Calculated properties

1. interstitial Cl in loosely packed, low-density amorphous InGaZnO4 (4.75 g/cm³), where the charge -1 state is a chloride ion with Cl bound to one Zn at 2.36 Å and one In at 2.50 Å, Fermi energy at the conduction band edge, relative to half a Cl2 molecule: HISS (remark: a learned potential made the glass; not checked against measurements; one site in one model) charged-state formation energy (q = -1) -3.08 eV
2. amorphous-phase In2O3, O atom (bonded to 4 In; 2.65 Å from the defect) at interstitial H (charge +1; as a hydroxyl; nearest metals In at 2.4 Å, In at 2.6 Å, In at 2.7 Å, In at 2.9 Å and In at 3.0 Å): HSE06 on r2SCAN geometries (remark: such values missed their lab check; a learned potential made the glass) nuclear quadrupole coupling constant C_Q of ¹⁷O -2.17 MHz
3. amorphous gallium zinc oxide with an atomic Ga:Zn ratio of 2:1, O atom (bonded to 2 Ga and 1 Zn; 2.40 Å from the defect) at interstitial H (charge -1; as H on metal; nearest metals Ga at 1.6 Å, Ga at 2.5 Å, Zn at 2.6 Å, Ga at 2.9 Å and Ga at 3.1 Å): LAK on r2SCAN geometries (remark: such values missed their lab check; a learned potential made the glass; usually not the lowest form at this charge) nuclear quadrupole coupling constant C_Q of ¹⁷O 5.44 MHz
4. amorphous indium zinc oxide with an atomic In:Zn ratio of 2:1, nearest metal to an H on metal at interstitial H (charge -1): r2SCAN ΔSCF (remark: not checked against measurements; a learned potential made the glass; without the cell's charged background, about 0.2 eV higher per unit of positive charge; some sites may ionize in a larger cell; some sites include a lasting rearrangement of the glass; most sites probably have a lower form) Zn 2p XPS binding-energy shift from the element's average in the defect-free film (mean over 16 Zn-occupied sites) 0.06 eV, Zn 2p BE shift vs. the defect-free film's Zn mean (lowest of 16 Zn sites) -0.39 eV, maximum ΔE_B(Zn 2p) over 16 Zn-occupied sites, referenced to the mean for Zn in the defect-free film 0.45 eV, site-averaged zinc 2p core-electron binding energy shift (ΔCEBE) for the 11 sites bonded to 3 oxygen and 1 hydrogen atoms, relative to the zinc mean in the defect-free film 0.11 eV, site-averaged zinc 2p core-electron binding energy shift (ΔCEBE) for the 4 sites bonded to 4 oxygen and 1 hydrogen atoms, relative to the zinc mean in the defect-free film -0.01 eV
5. h-BN, defect pair of C on the N site and a B antisite on the N site (C_{N}–B_{N}), at the measured lattice, charge 0, spin 1/2, about C1 symmetry, nucleus: B with 2 N at 1.45 to 1.48 Å and 1 C at 1.61 Å, 3.36 Å from the atom with the most spin: hybrid DFT (HSE06) e²qQ/h for ¹¹B 3.53 MHz, nuclear quadrupole coupling asymmetry η 0.09, spin density integrated over the atom's Voronoi cell 0.040 electrons, s-projected spin magnetization within the atom's PAW sphere 0.007 electrons, p-orbital spin population in the atom's PAW sphere 0.019 electrons
6. a-In–Ga–Zn–O with cation ratio In:Ga:Zn = 1:1:4, O atom (bonded to 1 In, 1 Ga and 2 Zn; 3.67 Å from the defect) at an O vacancy holding one H (charge +1; as H on metal; the missing O was bonded to 1 Ga and 2 Zn; nearest metals Ga at 1.8 Å, Zn at 2.1 Å, Zn at 2.8 Å, Zn at 3.2 Å and Zn at 3.3 Å): LAK on r2SCAN geometries (remark: such values missed their lab check; a learned potential made the glass) nuclear quadrupole coupling constant C_Q of ¹⁷O 2.60 MHz
7. vitreous GeSe, reaction Ge-Se + CH3OH → Ge-OCH3 + H-Se of one molecule with one Ge-Se bond, one typical site, bond length 2.42 Å, attacked Ge bound to 3 Se and 1 Ge, leaving Se bound to 2 Ge with a bond angle of 93°: PBE0-D3(BJ) on r2SCAN+rVV10 geometries (remark: a learned potential made the glass) theoretical gamma-point energy gap of the simulation cell before exposure to the molecule 1.92 eV, theoretical Γ-point band gap of the supercell in the pre-reaction complex 1.97 eV, theoretical zone-centre energy gap of the cell at the product geometry 1.81 eV
8. pristine Cu(110), ordered monolayer of the amine C10H6F17N (R-NH2 → RNH2*, R = 1H,1H,2H,2H-perfluorodecyl), coverage 2.79 molecules nm⁻², 1 per surface cell: BEEF-vdW on rev-vdW-DF2 geometries (remark: this kind of calculation missed its lab check; such changes were mostly too negative; a thicker slab binds a little more weakly) work function shift ΔΦ on coating -0.94 eV
9. amorphous indium zinc oxide with an atomic In:Zn ratio of 1:1, O atom (bonded to 4 In; 3.91 Å from the defect) at an O vacancy (charge +2; the missing O was bonded to 2 In and 2 Zn; nearest metals In at 2.1 Å, In at 2.2 Å, Zn at 2.4 Å, Zn at 2.7 Å and Zn at 3.3 Å): HSE06 on r2SCAN geometries (remark: such values missed their lab check; a learned potential made the glass; the sign means little, as η is near 1) nuclear quadrupole coupling constant C_Q of ¹⁷O 1.92 MHz
10. interstitial oxygen near the interface between amorphous Hf0.5Zr0.5O2 and the underlying amorphous SiO2, on the a-Hf0.5Zr0.5O2 side, 5.8 Å from interface 2, bonds: 2 O at charge +2, 1 Hf and 2 Zr at charge -2: DFT (r2SCAN) (remark: one site in one model; shallow levels aren't counted; the defect moves or rebonds away from this site; its depth differs with its charge) equilibrium trap charge state with E_F at E_v of a-Hf0.5Zr0.5O2 2 e, stable charge state with the Fermi level at the conduction band minimum of a-Hf0.5Zr0.5O2 -2 e
11. tBuOH adsorbed on bare monoclinic ZrO2(-111), molecular adsorption, coverage 0.75 nm⁻²: ωB97M-V//r2SCAN+rVV10 (remark: at best metastable, as a reacted form is lower in r2SCAN+rVV10) adsorption energy (negative if bound) -1.64 eV
12. AlN(10-10) with one NH2 adsorbed at each top-layer Al site and one H at each top-layer N site, intact adsorbed InMe3, areal coverage of 1.08 per square nanometer: r2SCAN on r2SCAN+rVV10 geometries ΔE_vac (adsorbate-covered minus adsorbate-free surface) 0.87 eV
13. vitreous SrTiO3, reaction Ti-O + H2 → Ti-H + H-O of one molecule with one Ti-O bond, one representative bond, r = 1.74 Å, attacked atom Ti (neighbors O ×5), leaving atom O (neighbors Ti ×1, Sr ×3, angles to the bond 111°/127°/142°): r2SCAN on r2SCAN+rVV10 geometries (remark: not checked against measurements; a learned potential made the glass; other bonds change too; the search is unsure in glasses with a metal) energy of the molecular precursor state relative to the gas-phase molecule plus the empty glass 0.64 eV
14. otherwise clean (110)-oriented InAs surface, reaction H* + H* → H2(g) (recombinative desorption) at two top atoms that face each other across a trough (In-H and As-H), lateral cell area of 1.57 nm²: ωB97M-V//r2SCAN+rVV10 (remark: not checked against measurements) net reaction energy to the desorbed, separated products -0.34 eV, reaction energy with products still adsorbed -0.45 eV, energy needed to release the adsorbed product into the gas phase 0.11 eV
15. fluorinated wurtzite ZnO(0001), with 5.6 bridging F per nm², recoil ejection of ZnF from the surface, ZnF (bridging ligands included) given a 6.233 eV kick normal to and out of the surface, 3 Zn-O, 1 Zn-F and 2 F-Zn bonds to the surface, Zn lying 1.10 Å below the top atom, 1.08 nm² lateral cell, 0 K, one MD run, desorbing fragment = kicked atoms with retained ligands, minus any that broke loose: r2SCAN molecular dynamics (remark: may be off, as the trajectory didn't conserve energy well) elevation gain of the departing fragment at 198.92 fs 3.51 angstrom
16. reaction SiH3CH3* → CH3* + SiH3* on Si-terminated NiSi2(111) precovered with 5.2 CH3 per nm², lateral cell area: 1.15 nm²: harmonic transition-state theory on RPBE//rev-vdW-DF2 (remark: the reactant is unbound in this method, so this means little) log10 of the forward rate constant in s⁻¹ at 200 °C -13.1, log10 of the forward rate constant in s⁻¹ at 300 °C -8.8, log10 of the forward rate constant in s⁻¹ at 400 °C -5.9
17. W substituting for Ga together with added H near the amorphous SiO2/amorphous InGaZnO4 interface (structural model 2), 1.8 Å into the a-InGaZnO4 from interface 1: hybrid DFT (HSE06) (remark: one site in one model; one charge is only metastable; the glass itself may hold the carrier; the passivant doesn't stay bonded at the defect; includes a wider rearrangement of the stack; an unsure charge correction; not checked against measurements) (+4/+3) charge transition level above the a-InGaZnO4 VBM 3.23 eV, (+4/+2) charge transition level above the a-InGaZnO4 VBM 2.78 eV, (+2/+1) charge transition level above the a-InGaZnO4 VBM 3.05 eV
18. hydroxylated β-Ga2O3(010) with a terminal-OH coverage of 5.8 per nm² and a bridging-OH coverage of 5.8 per nm², reaction OH* + H2O2 → OOH* + H2O (surface group's replacement), lateral cell area of 1.37 nm²: r2SCAN+rVV10 (remark: not checked against measurements; the path ends above the lowest product, and the step's own rise may be far lower) energetic span δE, max(E_j − E_i) with state j after state i, desorption included 1.44 eV
19. HfZrO4 [Pc, #7], defect pair of Y on the Zr site and N on the O site (Y_{Zr}–N_{O}), polar orthorhombic phase, Hf and Zr in alternate (001) planes, charge +3, spin 1/2, on the O site with 1 Hf and 2 Zr at a mean 2.11 Å, about C1 symmetry, nucleus: N with 2 O at 1.33 to 1.35 Å, 2 Hf at 2.25 to 2.72 Å and 1 Y at 2.35 Å, part of the defect and with the most spin: r2SCAN on HSE06 geometries quadrupolar coupling constant C_Q for nitrogen-14 4.90 MHz, spin density integrated over the atom's Voronoi cell 0.525 electrons
20. a-In–Ga–Zn–O with cation ratio In:Ga:Zn = 1:2:1, O atom (bonded to 2 Ga and 2 Zn at 1.88 to 2.23 Å), defect-free, melt-quenched sample 6: r2SCAN with semicore states (remark: such values missed their lab check; a learned potential made the glass) nuclear quadrupole coupling constant C_Q of ¹⁷O 3.91 MHz
21. silanol-terminated SiO2 (α-cristobalite, (101) face) with 4.9 single ≡Si–OH sites per nm², surface O atom (bonded to H and Si, and to La of the adsorbate; level with the adsorbate-free surface's top heavy atom) beside the adsorbed product of the step O-La(C5H5)2* + O3 → O-La(C5H5)(C5H5O3)* (earlier: LaCp3 binds at O-H and loses Cp as CpH), areal coverage of 0.61 per square nanometer: r2SCAN+rVV10 (remark: the product may have lower forms) O-H bond distance 0.97 angstrom, O-Si bond distance 1.64 angstrom, length of the O-La bond to the adsorbed species 2.78 angstrom
22. amorphous indium gallium oxide with an atomic In:Ga ratio of 1:1, O atom (neighbours Ga at 1.98 Å (which has 5 O), In at 2.03 Å (4 O), In at 2.16 Å (5 O); 2.78 Å from the defect) at an O vacancy (charge +2; the missing O was bonded to 1 In and 2 Ga; nearest metals In at 2.4 Å, Ga at 2.9 Å, In at 3.3 Å, Ga at 3.4 Å and Ga at 3.5 Å): LAK on r2SCAN geometries (remark: such values missed their lab check; a learned potential made the glass; includes a lasting rearrangement of the glass) nuclear quadrupole coupling constant C_Q of ¹⁷O 5.53 MHz, asymmetry parameter of the nuclear quadrupole interaction 0.59
23. cleavage of the Si–N bond of the silicon nitride cluster model SiF3-N(SiH3)2 by HF in aqueous solution, no added explicit waters, c(etchant) = 1 mol dm⁻³, via an associative pathway: ωB97M-V/SMD//B3LYP-D4 (remark: this method missed its lab check) electronic energy of the reactant complex relative to the isolated reactants -7.2 kJ mol⁻¹, electronic energy of the first saddle point (Si–F bond making with H transfer) relative to the separated-reactant asymptote 63.2 kJ mol⁻¹, electronic energy of the intermediate adduct with respect to the isolated reactants -73.4 kJ mol⁻¹, electronic energy of TS2 (Si-N bond cleavage) relative to the separated reactants -56.4 kJ mol⁻¹, relative electronic energy of the product complex (separated reactants set to zero) -57.7 kJ mol⁻¹
24. the aqueous cleavage of the Si-O bond of Si(OH)3-OSiH3 (a cluster model of SiO2) by OH⁻, 6 further explicit waters, etchant at 1 mol/L, associative path: PBE0-D3(BJ)/SMD//B3LYP-D4 (remark: this method missed its lab check) ΔG‡(25 °C, largest rise from reactants or any earlier minimum) 60.1 kJ mol⁻¹, log10 of the pseudo-first-order Eyring rate constant per bond in s⁻¹ at 25 °C and 1 mol/L etchant 2.3
25. a shorted capacitor of polar (Pca21) Hf0.5Zr0.5O2 (001) between W(110) electrodes, 8 cation planes thick, ordered alloy, bcc W strained to fit the film, abrupt single-domain model, polarization counted from cubic fluorite, polarized from bottom to top, with one added O atom between cation planes 2 and 3 from the bottom, one per 79 Å², neutral cell, planes counted from the interface that the polarization points away from: r2SCAN+rVV10 (remark: not checked against measurements; the added atom left the layer that it was put in) local cation–anion polar displacement normal to the interface at cation plane 2 0.29 angstrom, local cation–anion polar displacement normal to the interface at cation plane 3 0.25 angstrom, local cation–anion polar displacement normal to the interface at cation plane 4 0.27 angstrom, local cation–anion polar displacement normal to the interface at cation plane 5 0.27 angstrom, local cation–anion polar displacement normal to the interface at cation plane 6 0.27 angstrom, local cation–anion polar displacement normal to the interface at cation plane 7 0.28 angstrom
26. β-Si3N4(0001) with 6.0 NH2/nm² and 6.0 NH/nm², band of the Mo-N stretch of N bonded to Mo and Si (mixed with the twist of NH2 bonded to two Si; Si-N stretch of N bonded to Mo and Si; one mode per cell) at the reacting site after the step N-MoF5* + N2H4 → N-MoF4(NHNH2)* + HF (earlier: MoF6 binds at N-H and loses F as HF; one surface proton had also moved), A_cell = 1.5 nm²: DFT-PBEsol (remark: such values missed their lab check in r2SCAN+rVV10; the product may have lower forms) harmonic vibrational frequency 1066 1/cm
27. polar orthorhombic (Pca21) HfO2 with Sc on 6.25% of the cation sites and W on 3.12% of the cation sites, stress-free, one quasi-random Hf29Sc2WO64 cell, uniform polarization reversal with oxygen crossing the cation planes, through Pbcm: DFT (r2SCAN) (remark: not checked against measurements) activation barrier for ferroelectric switching 177.8 meV per formula unit, ΔE between final and initial polarization states, E_final − E_initial, with dopants kept on their original sites 1.7 meV per formula unit, spontaneous polarization P_s (half the switched charge along c) 70.0 μC cm⁻²
28. Ga vacancy with added 2 H near the interface of Si3N4 on the polar faces of Al0.25Ga0.75N, 3.2 Å into Al0.25Ga0.75N from its metal-face (0001) plane, which forms interface 1 with Si3N4: TASK (remark: one site in one model; the same calculation in HSE06 missed its lab check) (0/-1) charge transition level above the VBM of Al0.25Ga0.75N 1.00 eV
29. monoclinic HfO2 [P2_1/c, #14], defect pair of the O self-interstitial and Zr on the Hf site (O_{i}–Zr_{Hf}), charge -1, spin 1/2, about C1 symmetry, nucleus: Zr with 8 O at 2.06 to 2.38 Å, part of the defect, 2.35 Å from the atom with the most spin: PBEsol on HSE06 geometries (remark: this charge is never the stable one) C_Q(⁹¹Zr) -33.4 MHz, spin density integrated over the atom's Voronoi cell -0.003 electrons
30. 4H-SiC (0001) bearing a single OH on each uppermost Si atom, ordered monolayer of the aminosilane C14H16F17NSi (O-H* + R-SiMe2(NMe2) → O-SiMe2R* + HNMe2, R = 1H,1H,2H,2H-perfluorodecyl): optB88-vdW on rev-vdW-DF2 geometries (remark: not checked against measurements; on the hexagonally stacked one of this polytype's two terraces; a small difference, which magnifies errors; at one density or more, the reference surface relaxed to a lower form) ΔE per added molecule (2.04 → 2.44 molecules/nm², ΔE < 0 favorable) -0.5 eV, ΔE per added molecule (2.44 → 3.05 molecules/nm², ΔE < 0 favorable) -1.3 eV
31. O vacancy in the vicinity of the a-Al2O3/a-ZrO2 interface, 3-coordinated site (all Al) in amorphous Al2O3, 5.2 Å away from interface 1: hybrid DFT (HSE06) (remark: one site in one model; a metastable level; a nearby site is lower; a lower state of another sort isn't counted; a lower structure may be missing; this method missed its lab check; includes rebonding) vertical trap level E_T − E_V(a-ZrO2) for charge +2 → +1 4.81 eV, reorganization energy in the final charge state, q = +2 → +1 2.02 eV, vertical trap level E_T − E_V(a-ZrO2) for charge +1 → +2 0.59 eV, reorganization energy in the final charge state, q = +1 → +2 2.21 eV, ΔQ (+2/+1) 6.6 amu^½ Å
32. hydroxyl-terminated hexagonal La2O3(0001) with a surface OH density of 10.0 nm⁻², N atom (in C6H16N2Zr; bonded to 2 C and Zr; accepting an H bond from O; one of 2 alike) of the adsorbed product of the step O-H* + O-Zr(NEtMe)3* → (O)2Zr(NEtMe)2* + HNEtMe (earlier: Zr(NEtMe)4 binds at O-H and loses NEtMe as HNEtMe), areal coverage of 0.83 per square nanometer: r2SCAN ΔSCF on r2SCAN+rVV10 geometries (remark: its lab check passed, but had no case like this; one of several forms of this termination; the surface is metastable, as it has a lower form; the product may have lower forms; a little less sure, as it converged slowly) N 1s binding energy (referenced to the vacuum level of the adsorbate-free surface, calibrated to one measured line) 400.77 eV